Calculated properties

rhombohedral KBrI6 (R-3m) by DFT (PBEsol) -> reciprocal of the direction-averaged inverse hole effective mass 1.610 mₑ, Hill shear modulus 4.27 GPa, modulus of elasticity (Hill average) 11.17 GPa, C11 14.02 GPa, C12 4.97 GPa
orthorhombic CF3I (Cmce), at 1 GPa by r2SCAN+D3(BJ) -> me* 7.59 mₑ
orthorhombic Cr2RhPt (Cmmm), at the lattice parameters of V2RhPt by r2SCAN meta-GGA -> mean nearest-neighbour (NN) spacing 2.682 Å, mean distance d_avg of the 12 nearest atoms from the Cr site 2.688 Å
trigonal SrRu2O6 (P-31m) by MACE-MPA-0 (machine-learned potential) -> V/N 14.6 A^3/atom
cubic stannic sulfide (Fd-3m) by DFT (PBEsol) -> V/N 23.1 A^3/atom
trigonal InAl5As4Sb2 (P3m1) by PBE0 -> calculated minimum direct band gap 1.040 eV
trigonal HfZrSi2C4 (P3m1), +4.5% (0001) biaxial strain by PET-OMAD-S (machine-learned potential) -> V/N 13.9 A^3/atom
tetragonal ordered NiGe0.5Si0.5 (P4/nmm), -1.5% (001) biaxial strain by r2SCAN meta-GGA -> V/N 11.9 A^3/atom
trigonal NbMo3Se6Te2 (P3m1), at 6 GPa by vdW-DF-cx -> density of states within about 0.4 eV of the Fermi energy 0.292 states/eV per atom
orthorhombic Rb2TlPO4 (Imm2) by r2SCAN meta-GGA (remark: doubtful) -> reciprocal of the direction-averaged inverse hole effective mass 1.711 mₑ
monoclinic Sr3Al2Sn4 (C2/m) by optB86b-vdW -> density of states within about 0.2 eV of the Fermi energy 0.158 states/eV per atom
trigonal H2Ca2O3 (P-3m1), [11-20] axis strained uniaxially by +1.6% by DFT-LDA (remark: doubtful) -> reciprocal of the direction-averaged inverse hole effective mass 1.383 mₑ